Computed values

Calculations on FeB-type HfSi [Pnma] (+3.38% shear strain between [010] and [100]) with r2SCAN yield a density of states within about 0.2 eV of the Fermi level of 0.207 states/eV per atom, an energy relative to the unstrained cell of 9.218 meV/atom and a shear stress of 5.165 GPa.